NbRh (P2/m); r2SCAN; formation energy -0.43 eV/atom
Bi3AlO6 (Cmc21); r2SCAN; formation energy -1.72 eV/atom